Simulation summary

According to harmonic transition-state theory on rev-vdW-DF2, *(CH3)3CNH2 → *(CH3)3CNH + *H on PF3*-precovered Mo(110), 3.6 PF3* nm⁻² (1.12 nm² of surface per periodic cell) (remark: this method missed its lab check on clean surfaces' barriers; may be too fast, as any rise to the separated fragments isn't counted) has a log10 of the forward rate constant in s⁻¹ at 200 °C of 5.3, a log10 of the forward rate constant in s⁻¹ at 300 °C of 6.6 and a log10 of the forward rate constant in s⁻¹ at 400 °C of 7.6.
At the harmonic transition-state theory on r2SCAN+rVV10//rev-vdW-DF2 level, the reaction SiF4* → SiF3* + F* on Ru/Si-terminated CsCl-type RuSi(110) precovered with 12.3 F per nm² (0.97 nm² of surface per periodic cell) (remark: the same calculation in rev-vdW-DF2 missed its lab check on clean surfaces' barriers; the surface itself rearranges; the layer rearranges into a lower form than its reference; an adsorbed state may be short-lived; the layer has a lower arrangement that the search missed; counts from the reactant's rearranged layer; may include a further rebuilding of the surface) shows a log10 of the forward rate constant in s⁻¹ at 200 °C of -10.3, a log10 of the forward rate constant in s⁻¹ at 300 °C of -6.5 and a log10 of the forward rate constant in s⁻¹ at 400 °C of -3.8.
According to harmonic transition-state theory on optB88-vdW//rev-vdW-DF2, Si2Cl6* → SiCl2SiCl3* + Cl* on Si-terminated CoSi2(111) with 3.4 Cp nm⁻² preadsorbed (1.49 nm² of surface per periodic cell) (remark: the same calculation in rev-vdW-DF2 missed its lab check on clean surfaces' barriers; the surface itself rearranges; the search may have missed a lower arrangement of the layer; the barrier may be too low, as DFT didn't follow the whole path; may be too fast, as any rise to the separated fragments isn't counted) has a log10 of the forward rate constant in s⁻¹ at 200 °C of -0.2, a log10 of the forward rate constant in s⁻¹ at 300 °C of 2.2, a log10 of the forward rate constant in s⁻¹ at 400 °C of 3.8 and a decadic logarithm of the reactive sticking coefficient at 300 °C in the absence of blocking by the layer of -8.5.
At the harmonic transition-state theory on rev-vdW-DF2 level, the reaction AlH2(EtCp)* → AlH(EtCp)* + H* on Al/Ru-terminated RuAl(110) (remark: this method missed its lab check on barriers; an adsorbate's ring lies on the surface, and has nearly left its metal) shows a log10 of the forward rate constant in s⁻¹ at 200 °C of 12.4, a log10 of the forward rate constant in s⁻¹ at 300 °C of 12.6 and a log10 of the forward rate constant in s⁻¹ at 400 °C of 12.7.
According to harmonic transition-state theory on RPBE//rev-vdW-DF2, the reaction Zr(MeCp)* + H* → Zr* + MeCpH* on Al-terminated D023-ZrAl3(110) (MeCpH: 1-methylcyclopentadiene) (remark: the path's real top is probably higher; a lower minimum lies just before the saddle; only an estimate, as no saddle converged) has a 200 °C forward rate constant per site at unit coverages, log10(k/s⁻¹) of -19.4, a 300 °C forward rate constant per site at unit coverages, log10(k/s⁻¹) of -13.8 and a 400 °C forward rate constant per site at unit coverages, log10(k/s⁻¹) of -9.8.
At the harmonic transition-state theory on RPBE//rev-vdW-DF2 level, decomposition of SiCl4* to SiCl3* + Cl* on Ni/Si-terminated NiSi(111) preloaded with 1.9 (Cp)/nm² (1.54 nm² of surface per periodic cell) (remark: the saddle is mainly another motion than the bond's breaking; may be too fast, as any rise to the separated fragments isn't counted; the reactant is unbound in this method, so this means little) shows a log10 of the forward rate constant in s⁻¹ at 200 °C of 3.5, a log10 of the forward rate constant in s⁻¹ at 300 °C of 5.1 and a log10 of the forward rate constant in s⁻¹ at 400 °C of 6.2.
According to harmonic transition-state theory on optB88-vdW//rev-vdW-DF2, the reaction Ru(Me-amd)2(CO)2* → Ru(Me-amd)(CO)2* + Me-amd* on Ru(0001) precovered with 5.0 O per nm² (1.59 nm² cell, Me-amd: N,N'-dimethylacetamidinate) (remark: the same calculation in rev-vdW-DF2 missed its lab check on clean surfaces' barriers; may be too fast, as any rise to the separated fragments isn't counted) has a log10 of the forward rate constant in s⁻¹ at 200 °C of 8.6, a log10 of the forward rate constant in s⁻¹ at 300 °C of 9.4, a log10 of the forward rate constant in s⁻¹ at 400 °C of 10.1 and a decadic logarithm of the reactive sticking coefficient at 300 °C in the absence of blocking by the layer of 0.0.
According to harmonic transition-state theory on r2SCAN+rVV10//rev-vdW-DF2, the reaction (CH3)2NNH2* → CH3N(CH2)NH2* + H* on Ir(111) precovered with 7.8 Cl per nm² (1.03 nm² cell) (remark: the same calculation in rev-vdW-DF2 missed its lab check on clean surfaces' barriers; the search may have missed a lower arrangement of the layer; may be too fast, as any rise to the separated fragments isn't counted) has a log10 of the forward rate constant in s⁻¹ at 200 °C of 5.6, a log10 of the forward rate constant in s⁻¹ at 300 °C of 6.9 and a log10 of the forward rate constant in s⁻¹ at 400 °C of 7.8.